Computed values

Within r2SCAN, vacancy-mediated migration of Sb in NTi₂ (P4₂/mnm, no. 136) (on the Ti sublattice, in a pair with one Ti vacancy) (remark: not checked against measurements; may not be converged with the cell's size; the host rearranges differently round the pair and the lone vacancy) is found to have an E_b(solute–vacancy), with E_b > 0 for attraction of 2.46 eV. the AlHF adsorbate on Pt(111) was studied in optB88-vdW//rev-vdW-DF2 (remark: the same calculation in rev-vdW-DF2 missed its lab check; some starts fell apart, so it may be short-lived), where its ΔE_form with Al(s) and HF(g) as reference states equals -2.92 eV. An O atom (of a hydroxyl; neighbours Ga at 1.94 Å (which has 4 O), Zn at 2.04 Å (4 O); H at 0.970 Å; 0.97 Å from the defect) at interstitial H (charge +1; as a hydroxyl; nearest metals Ga at 2.5 Å, Zn at 2.5 Å, In at 3.0 Å, Ga at 3.4 Å and In at 3.4 Å) in a-In–Ga–Zn–O with cation ratio In:Ga:Zn = 1:4:1 (1 eV line broadening, absolute energy scale set by the measured peak of ZnO) was studied in r²SCAN with half a core hole (remark: not checked against measurements; a learned potential made the glass), where its X-ray absorption cross-section σ at O K-edge peak 1 of 2 equals 1.41 Mb and its O K-edge XAS peak cross-section (peak 2 of 2) equals 1.00 Mb. Within r²SCAN ΔSCF, a C-for-As substitution adjacent to a Li interstitial defect (C(As)–Liᵢ) in zinc-blende AsGa (F4̄3m, no. 216) (charge 0, atom: Ga with 1 C at 2.10 Å, 3 As at 2.48 to 2.59 Å and 1 Li at 2.62 Å, 2.1 Å from the defect) (remark: such values missed their lab check, which had only other elements; one k-point can split like atoms by about 0.3 eV) is found to have a Ga 2p core-level shift (CLS) referenced to the ideal bulk crystal of 0.03 eV, a Ga 2p initial-state CLS vs. defect-free bulk of -0.01 eV and a core-hole screening component of the gallium 2p XPS chemical shift vs. the defect-free crystal of 0.04 eV.